Computed values

When the reaction O-H* + SiMe3(NC4H8) → O-SiMe2(NC4H8)* + CH4 (first ligand exchange) on hydroxylated α-cristobalite SiO2(101) with 4.9 single silanols per nm² (1.63 nm² cell) is calculated with r2SCAN+rVV10, the net Bader charge of the reacting O atom at the saddle point is -1.57 e, the net Bader charge of the reacting H atom at the saddle point is 0.23 e, the net Bader charge of the reacting Si atom at the saddle point is 2.96 e and the net Bader charge of the reacting C atom at the saddle point is -0.46 e.